Task: estimate the rev-vdW-DF2 result for As₂CuSn (I4̄2d).
Answer: computed Eg 0.00 eV

Q: What does r²SCAN give for Ti substituting for Nb in Ta3Nb2C5 (R-3m) (1 in 8)?
A: The density of states within about 0.4 eV of the Fermi energy is 0.317 states/eV per atom.

Q: What does GGA-PBEsol give for O₄RuTi (P4̄2₁m)?
A: The density of states within about 0.4 eV of the Fermi energy is 0.493 states/eV per atom.

Task: estimate the r²SCAN result for a free-standing 2D crystal of Mo₄S₆SeTe (remark: doubtful).
Answer: ionisation energy 6.17 eV

Q: What does BLYP give for AlCuO₆Ti₂ (R3)?
A: The formation enthalpy is -2.74 eV/atom.

Task: estimate the MACE-MPA-0 (machine-learned potential) result for AlN₃Sc₂ (I4/mmm).
Answer: average volume per atom 10.7 Å^3/atom

Q: What does GGA-PBE give for the (1 1 1) face of vacancy-ordered double perovskite Cl₆Cs₂Te (Fm3̄m) (6.2 Å slab)?
A: The surface energy γ is 0.05 J m⁻².

Q: What does PET-OMAD-S+D3(BJ) (machine-learned potential) give for BiSbTe₃ (R3m)?
A: The average volume per atom is 30.5 Å^3/atom.

Q: What does PBE+D3(BJ) give for the (112̄0) face of Al₄AsP₃ (R3m) (5.9 Å slab)?
A: The ionisation energy is 5.49 eV.

Task: estimate the PBEsol+D3(BJ) result for a free-standing 2D crystal of BiBr₂Cl₂Li (Cmmm) (layer count 5).
Answer: E_vac − E_CBM 4.26 eV

Q: What does PW91 give for the (0 0 1) face of rock-salt PSc (5.3 Å slab) (remark: doubtful)?
A: The density of states within about 0.2 eV of the Fermi energy is 0.070 states/eV per atom.

Q: What does revPBE give for bcc Fe?
A: The net magnetic moment μ is 2.18 μB per atom.
Measurements on it find a saturation moment per atom of 2.2 μB (bcc).

Q: What does PET-OMat-S+D3(BJ) (machine-learned potential) give for the (112̄0) face of As₃Ga₂In₃Sb₂ (R3m) (8.6 Å slab)?
A: The surface energy γ is 0.58 J m⁻².

Q: What does GGA-PBEsol give for substitutional phosphorus on the carbon site in C₂TaTi (R3̄m) (1/14 substitution)?
A: The substitution energy is 1.40 eV.

Task: estimate the GGA-PBEsol result for the (1 1 0) face of HfSe₄Ti (I4₁/amd) (9.3 Å slab).
Answer: ionisation energy 5.96 eV

Task: estimate the HSE03 result for HfS₂Se₂Zr (P3m1) (biaxially strained by +1% in the (0001) plane).
Answer: computed maximum gap around the Fermi energy 1.051 eV and computed electronic gap between occupied and empty levels 1.051 eV

Task: estimate the r2SCAN+D3(BJ) result for a neutral vacant tellurium site (next to 2 Bi and 1 Sb) in a sheet of BiSbSeTe₂ (simulation box of 20 atoms) (remark: doubtful).
Answer: ionisation energy 4.83 eV

Q: What does GGA-PBEsol give for substitutional gallium on the aluminum site in B3 AlP (1/16 substitution)?
A: The substitution energy is 0.36 eV.

Task: estimate the r²SCAN result for a neutral Ti-on-Al antisite (site 1 of 8) in Ti3MoAl8 (Imm2) (24-atom cell).
Answer: density of states within about 0.4 eV of the Fermi energy 0.532 states/eV per atom

Task: estimate the HSE06 result for the (101̄0) face of GaN₃Sc₂ (P3̄m1) (10.9 Å slab).
Answer: ionisation energy 4.90 eV

Task: estimate the MACE-MPA-0 (machine-learned potential) result for Mg₄O₅Zn (Immm) (remark: without LO-TO splitting).
Answer: maximum zone-center phonon frequency (no LO-TO splitting) 564 cm^-1

Q: What does GGA-PBE give for the (0001) surface of α-quartz SiO2 (P3221) (7.4 Å film)?
A: The surface energy γ is 2.20 J m⁻².
Measurements on SiO2 (quartz, P3121) find a mean surface energy of 0.78 J/m² (powder).

Q: What does GGA-PBEsol give for LiNaNbO₆Ta (R3)?
A: The formation enthalpy is -2.67 eV/atom.

Q: What does PET-OMat-S (machine-learned potential) give for NRuW (P4/nmm)?
A: The minimum optical phonon frequency ω_min at the Γ point (imaginary modes negative) is 88.31 cm^-1.